Simulation summary

According to harmonic transition-state theory on rev-vdW-DF2, the reaction MoCp(CO)2(NO)* + O* → MoCp(CO)(NO)* + CO2* on Mo(111) (remark: this method missed its lab check on barriers; a much lower path may exist; the path's real top is probably higher; only an estimate, as no saddle converged) has a log10(k_rev/s⁻¹) at 300 °C, per site at unit coverages of -7.6.
At the RPBE//rev-vdW-DF2 level, the reaction Ir(cod)(Cp)* → Ir(cod)* + (Cp)* on Ir(211) precovered with 7.7 O per nm² (1.82 nm² cell, cod: 1,5-cyclooctadiene) (remark: the clean surface's value is doubtful; the clean surface was searched harder than the layer; DFT didn't follow the whole path; it binds differently on the clean surface) shows a change in apparent activation energy relative to the clean surface, both measured from the gas phase of 1.10 eV.
At the r2SCAN+rVV10//rev-vdW-DF2 level, adsorbed Ti(CH3) on the aluminum-terminated (110) surface of Al3Ti already bearing 5.7 Al(CH3) per square nanometer (simulation cell of 1.4 nm² in the surface plane) (remark: the same calculation in rev-vdW-DF2 missed its lab check on clean surfaces; the layer has a lower arrangement that the search missed; the search may have missed a lower arrangement of the layer) shows a ΔE_f (vs. Ti(s), CH4(g), H2(g)) of 0.09 eV and a change in adsorption energy relative to the clean surface (positive = weaker binding) of -0.39 eV.
According to HISS, a Si monovacancy near the interface between Si3N4 and Si(111) (1.7 Å deep on the Si side of interface 1, 4 Si bonds at the site) (remark: one site in one model; a metastable level in HSE06; the defect moves or rebonds away from this site; the same calculation in HSE06 missed its lab check) has a defect level (+2/+1) above E_V of silicon of 0.23 eV.
According to r2SCAN, a Ga atom (bonded to 5 O; 3.07 Å from the defect) at an O vacancy (charge 0; the missing O was bonded to 3 Ga; nearest metals Ga at 1.5 Å, Ga at 1.6 Å, Ga at 2.8 Å, Ga at 3.1 Å and Ga at 3.7 Å) in amorphous Ga-Zn oxide (Ga:Zn = 5:1) (remark: such values missed their lab check; a learned potential made the glass) has a ⁷¹Ga QCC (C_Q) of 12.4 MHz and a quadrupolar asymmetry parameter η_Q of 0.84.
At the PBEsol level, the band of the Si-N stretch of NH2 bonded to Hf and Si (the lower in wavenumber of 2 such; one mode per cell) at the reacting site after the step N-H* + N-HfCl3* → (N)2HfCl2* + HCl (earlier: HfCl4 binds at N-H and loses Cl as HCl) on β-Si3N4(0001) with 6.0 NH2/nm² and 6.0 NH/nm² (lateral cell size 1.5 nm²) (remark: not checked against measurements; another conformer than in r2SCAN+rVV10; the product may have lower forms; less sure, as it couples to atoms that were held) shows an IR intensity per cell with the field normal to the surface of 9.0 km/mol.
At the HISS level, a pair made of N substituting for C and the C vacancy (NC–VC) in 4H-SiC (on a hexagonal C lattice site and a quasi-cubic C lattice site, respectively, total spin moment 1 μB in the 0 charge state and 0 μB in the -1 charge state) (remark: such values missed their lab check) shows a lattice relaxation energy in charge state 0, starting from the relaxed structure of charge state -1 of 0.55 eV, a Huang-Rhys parameter for charge state 0, from the relaxed geometry of charge state -1 of 11, an effective phonon energy ħΩ in charge state 0, along the 0/-1 configuration coordinate of 47 meV, a lattice relaxation energy in charge state -1, starting from the relaxed structure of charge state 0 of 0.59 eV, a Huang-Rhys parameter for charge state -1, from the relaxed geometry of charge state 0 of 10 and an effective phonon energy ħΩ in charge state -1, along the 0/-1 configuration coordinate of 52 meV.
According to binary-encounter-Bethe (BEB) theory on Hartree-Fock orbitals with an ωB97M-V threshold, gaseous AsH2(SiH3) (name: (silyl)arsine) (remark: this method missed its lab check) has a total electron-impact ionization cross section at the peak of 9.27 Å².
According to r2SCAN with a full core hole, an O atom (neighbours Ga at 1.94 Å (which has 4 O), Zn at 2.06 Å (4 O), In at 2.20 Å (5 O), In at 2.40 Å (5 O); 2.63 Å from the defect) at an O vacancy (charge +2; the missing O was bonded to 3 In; nearest metals In at 2.2 Å, In at 2.5 Å, In at 3.1 Å, Ga at 3.5 Å and In at 3.5 Å) in amorphous In-Ga-Zn oxide (In:Ga:Zn = 3:1:1) (remark: such values missed their lab check; a learned potential made the glass) has an O K-edge XAS onset shift vs. the same atom in the defect-free structure of -0.32 eV and an O K-edge XAS centroid shift vs. the same atom in the defect-free structure of -0.12 eV.
According to ωB97M-V/SMD//B3LYP-D4, the second transition state in the aqueous cleavage of the Zr-N bond of Zr(OH)3-NHZr(OH)3 (a cluster model of the oxidised surface of a nitride of Zr) by HF2⁻ (3 further explicit waters, etchant at 1 mol/L, a path on which the metal first binds the new group; at this point: Zr-F forms) has a Wiberg bond index (WBI) for the Zr-N bond to the departing group of 0.45, an IAO charge on the central Zr atom of 1.78 e and a Zr-F Wiberg bond order (forming bond) of 0.08.
At the HSE06 ΔSCF on r2SCAN geometries level, a pair made of C substituting for N and Ga substituting for Al (CN–GaAl) in w-AlN (charge -1, atom: Ga with 1 C at 1.92 Å and 3 N at 1.98 to 1.99 Å, part of the defect) (remark: such values missed their lab check, which had only other elements) shows a Ga 2p BE shift referenced to the gallium-on-aluminum defect with charge 0 of -1.14 eV.
At the PBE0-D3(BJ)//ωB97X-D3(BJ) level, the gas-phase ion-pair formation e⁻ + Se(NH2)(OtBu) → Se(OtBu)⁺ + NH2⁻ + e⁻ (remark: not checked against measurements) shows a thermodynamic threshold energy at 0 K of 10.12 eV.